DFT results

* LaSbS2F2 (space group Pmn21), +1.5% biaxial strain in the (001) plane: PBEsol theoretical smallest direct gap 1.723 eV
* hexagonal Cd1 Cu6 In1 (space group P-6m2): r2SCAN formation energy per atom 0.02 eV/atom
* trigonal Cd2 Mg1 S2 Te1 (space group P3m1), +4.5% biaxial strain in the (0001) plane, other dimensions held: SevenNet-l3i5 (machine-learned potential) (remark: without LO-TO splitting) ω$_{max}$(Γ) 263 cm^-1
* Sn2GeSi5 (space group P3m1): PET-OMat-S (machine-learned potential) wavenumber of the lowest-lying optical phonon at the Brillouin zone centre (negative if imaginary) 46.01 cm^-1, mean κ$_{lat}$ (T = 300 K) 31.20 W/(m·K), basal-plane (⊥ c) lattice thermal conductivity at room temperature 36.31 W/(m·K), κ$_{L}$ along the c axis at room temperature 20.97 W/(m·K), lattice thermal conductivity (κ$_{xx}$ + κ$_{yy}$ + κ$_{zz}$)/3 at room temperature with one isotope per element 34.51 W/(m·K)